Computed values

Formula; Symmetry; System; Functional; N(E) within ~0.2 eV of E_F [states/eV per atom]
tetragonal RhZr₂Mg(110) surface; P4mm, #99; 9.1-Å-thick slab; v2-sregTM; 0.820